Computed values

At the a dielectric-dependent hybrid + spin-orbit coupling level, the β-Ga2O3/β-Ga1.25Al0.75O3 interface on β-Ga2O3(001) (remark: this method failed a lab check: barrier for holes) shows a valence band step from β-Ga1.25Al0.75O3 to β-Ga2O3 of 0.0398 eV.
According to r²SCAN+rVV10 with HSE06 band edges, P-3m1 Nd2O3(01-11) on P3221 SiO2(10-10) (remark: 4f levels left out) has a valence band step from SiO2 to Nd2O3 of 1.45 eV and a conduction band step from SiO2 to Nd2O3 of -1.14 eV.
According to HSE06 + spin-orbit coupling, the Ge0.40625Si0.59375/Ge0.625Si0.375 interface on Si(001) has a conduction band step from Ge0.40625Si0.59375 to Ge0.625Si0.375 of 0.0902 eV, a valence band step from Ge0.625Si0.375 to Ge0.40625Si0.59375 of -0.229 eV, a calculated energy gap of Ge0.40625Si0.59375 of 0.831 eV and a calculated energy gap of Ge0.625Si0.375 of 0.693 eV.
According to r²SCAN+rVV10, the cubic GaAs(110)/cubic Ca3BiN(110) interface has a separation work of 0.615 J m-2, a shortest nearest-neighbor distance across the interface of 2.89 angstrom and an interface dipole Δ of 1.92 eV.
According to r²SCAN with HSE06 band edges, the a-HfO2–Ca3Pt interface (remark: a learned potential made the glass; doubtful) has a φ_Bp of 4.57 eV.
At the r²SCAN+rVV10 level, the tetragonal W2B(101)/cubic NaI(100) interface, lattice match 2 (remark: this method failed a lab check: work of separation) shows a separation work of 0.807 J m-2.
At the r²SCAN+rVV10 with HSE06 band edges level, a monoclinic MgV2O6(201)/hexagonal K3Sb(0001) heterostructure shows a valence band step from K3Sb to MgV2O6 of -3.34 eV and a conduction band step from K3Sb to MgV2O6 of -0.231 eV.
At the r²SCAN+rVV10 with HSE06 band edges level, an orthorhombic BaGeO3(001)/cubic InP(100) heterostructure shows a valence band step from InP to BaGeO3 of -3.19 eV and a conduction band step from InP to BaGeO3 of 0.935 eV.